crystal  symmetry  method  formation enthalpy [eV/atom]
Na3SbO  P-1  DFT-r2SCAN  -1.05
Sc-Mn-Al compound Sc2Mn3Al9  Cmcm  DFT-r2SCAN  -0.34
Y-Pd-Au compound Y5Pd2Au  P4/ncc  DFT-r2SCAN  -0.70
K-Pt compound KPt  Pm-3m  DFT-r2SCAN  0.58
La16Ir15AsO48  P1  r²SCANh  -2.27
Sc-Ni compound ScNi5  F-43m  DFT-r2SCAN  -0.23
NaLi4CuAs2  P63mc  DFT-r2SCAN  -0.63
ordered Ga0.5Al0.5Te  P-1  r²SCAN+rVV10  -0.44
K3DyMgHfO6  P6322  DFT-HSE06  -2.65
Mg15BeSnSi15As24P8  P1  r²SCANh  -0.44
SrAlGeN3  Cc  DFT-HSE06  -0.90
Th-Al compound Th4Al3  I-43d  r²SCAN+rVV10  -0.12